First-principles data

| Compound | Space group | System | Functional | Computed max. energy gap near E_F [eV] | Computed energy gap between occupied and unoccupied states [eV] |
|---|---|---|---|---|---|
| CsClF2 | C2/m, monoclinic | Br atom occupying a Cl lattice site, 1/8 substitution | HSE06 hybrid DFT | 5.364 | 5.364 |